Calculated properties

crystal	space group	system	method	remark	result
OH-terminated disordered RuO<sub>2</sub> layer on Ru(0001) at 3.8 OH/nm², modelling native ruthenium oxide	-	reaction RuO4 → RuO3* + O*, 1.57 nm² supercell	rev-vdW-DF2//r2SCAN+rVV10	r2SCAN+rVV10 missed its lab check on barriers; its electronic state is in doubt; one patch of a glass that a learned potential made	transition-state energy (relative to the separated reactants) -0.94 eV
slab model of the orthorhombic Pca21 ZrO<sub>2</sub> (101) surface (free-standing, 12 cation layers)	-	P along c, adsorption of 1 OH⁻ on the P+ surface and 1 H⁺ on the P− surface per 37 Å²	one-shot HSE06 on r2SCAN+rVV10 orbitals and geometries	not checked against measurements	surface energy (mean of both faces, relative to the crystal and free H2O at 0 K) 1.2 J/m2; energy relative to the bulk monoclinic (P21/c) phase and free H2O at 0 K 285.7 meV per cation; energy of the crystal that it was cut from relative to the bulk monoclinic (P21/c) phase 62.4 meV per cation
rhombohedral antimony telluride	-	point defect I<sub>Te</sub>, Wyckoff 6c, CN = 3 (Sb), d<sub>avg</sub> = 3.00 Å, growth conditions minimizing the formation energy, with μ_I − μ_I(element) = -1.06 eV and μ_Te − μ_Te(element) = -0.22 eV	r2SCAN+rVV10 with HSE06 band edges	an unsure finite-size correction; not checked against measurements	formation energy with Fermi level at valence band top (charge +1) 0.70 eV; formation energy with Fermi level in mid gap 0.92 eV
RbCu4S3	P4/mmm	r2SCAN structure	LAK	-	product ρλ of resistivity and mean free path (constant mean free path, along a) 22.0 ×10⁻¹⁶ Ω m²; product ρλ of resistivity and mean free path (constant mean free path, along c) 113 ×10⁻¹⁶ Ω m²; product ρλ of resistivity and mean free path (constant mean free path, from the conductivity's mean over directions) 30.0 ×10⁻¹⁶ Ω m²
Σ41 (338)[1-10] symmetric tilt grain boundary in bcc Mo	-	-	RPBE	the same calculation in r2SCAN missed its lab check	grain boundary energy 1.685 J/m²
the reaction SiH2OCH(CH2N(CH3)2)(CH3)* → dmap* + SiH2* on Si-terminated NiSi2(111)	-	dmap: 1-dimethylamino-2-propoxide	RPBE//rev-vdW-DF2	-	activation barrier from the adsorbed reactant 0.40 eV
wet-chemical oxidation of SiGe by aqueous H<sub>2</sub>O<sub>2</sub> as modeled at the Si-Si bond of the SiH<sub>2</sub>(OH)-Si(SiH<sub>3</sub>)(GeH<sub>3</sub>)<sub>2</sub> cluster	-	multistep oxidation in 1 M etchant with 3 extra explicit solvent waters	r2SCAN-D4/SMD//B3LYP-D4	this method missed its lab check; the change with temperature is unreliable	log10 of the Eyring rate per bond in s⁻¹ (80 °C, 1 mol/L of etchant) 1.9
amorphous 1:3:6 indium-gallium-zinc oxide	-	random atom, non-defective	LAK ΔSCF on r2SCAN geometries	not checked against measurements; a learned potential made the glass	core-level O 1s binding-energy shift (relative to its element's mean in the defect-free film, mean over the 3 sites where it's bonded to 1 In and 3 Zn) -0.57 eV; core-level Zn 2p binding-energy shift (relative to its element's mean in the defect-free film, mean over 8 sites) 0.06 eV; core-level Zn 2p binding-energy shift (relative to its element's mean in the defect-free film, lowest of 8 sites) -0.40 eV; core-level Zn 2p binding-energy shift (relative to its element's mean in the defect-free film, highest of 8 sites) 0.63 eV; scatter (1σ) of the core-level Zn 2p binding-energy shift (over 8 sites) 0.36 eV
N₂H₄(ads) → NH₂NH(ads) + H(ads) on Ir(111) at a NH precoverage of 7.8 nm⁻²	-	1.03 nm² cell	r2SCAN+rVV10//rev-vdW-DF2	the same calculation in rev-vdW-DF2 missed its lab check on clean surfaces' barriers	energy of the transition state less that on the clean surface, both relative to the gas 1.16 eV
amorphous 1:1:2 indium-gallium-zinc oxide	-	O atom (neighbours Ga at 1.85 Å (which has 4 O), Ga at 1.86 Å (5 O), Zn at 2.05 Å (4 O); H at 2.14 Å; 2.14 Å from the defect) at interstitial H (charge 0; as H on metal; nearest metals Zn at 1.8 Å, Ga at 2.7 Å, Zn at 2.9 Å, In at 2.9 Å and In at 3.2 Å)	r2SCAN	a learned potential made the glass; the structure isn't a minimum in HSE06; this form is never the stable one in HSE06	net s spin on the atom (in its PAW sphere) 0.006 electrons; net p spin on the atom (in its PAW sphere) 0.071 electrons
bare TiN(100)	-	surface Ti atom (bonded to 5 N, and to Cl of the adsorbate; 0.1 Å below the adsorbate-free surface's top heavy atom; one of 3 alike) beside reacted SiHCl3 (split into Cl2HSi (on Ti) and Cl (on Ti)), coverage 0.86 per nm²	r2SCAN+rVV10	other products may be lower	shortest bond length Ti-N 2.06 Å; longest bond length Ti-N 2.12 Å; bond length Ti-Cl (to the adsorbate) 2.68 Å
AlCl(ads) on Pt(111)	-	surface cell area 1.29 nm²	r2SCAN+rVV10//rev-vdW-DF2	not checked against measurements	mean adsorption energy per adsorbate (negative if bound) (0.8 per nm²) -4.53 eV; mean adsorption energy per adsorbate (negative if bound) (3.1 per nm²) -4.51 eV; mean adsorption energy per adsorbate (negative if bound) (4.7 per nm²) -4.48 eV; mean adsorption energy per adsorbate (negative if bound) (6.2 per nm²) -4.47 eV; mean adsorption energy per adsorbate (negative if bound) (7.8 per nm²) -4.42 eV; mean adsorption energy per adsorbate (negative if bound) (10.9 per nm²) -3.93 eV